First-principles data

| Compound | Space group | Functional | Result |
|---|---|---|---|
| Ba₂Ir₃AgSn₄ | P-4m2, tetragonal | r2SCAN | states at the Fermi level 0.70 per eV per atom |
| Ta₄Nb₅W₂ | P-1, triclinic | r2SCAN | mean Bader basin volume (Ta) 17.5 Å³; mean Bader basin volume (Nb) 16.6 Å³; mean Bader basin volume (W) 19.9 Å³ |